Computed values

- monoclinic LiCa2AlAs2Se (P2/m, no. 10): DFT (r2SCAN) net spin moment 0.0 μB/atom
- antifluorite Mg2Sn (Fm-3m): DFT (r2SCAN) ΔHf -0.3 eV per atom [measured: formation enthalpy -80.6 kJ/mol]
- ScZr3Ru4Te4 (P-43m): DFT (r2SCAN) net spin moment 0.0 μB/atom
- Ca2GaSb(BO3)4 (P-1): DFT (r2SCAN) ΔHf -2.6 eV per atom